Simulation summary

According to HSE06, the point defect Ca_{Sr} in orthorhombic SrH2O2 [Pnma] (1 in 8) has a calculated widest gap near the Fermi level of 5.781 eV and a calculated gap between filled and empty levels of 5.781 eV.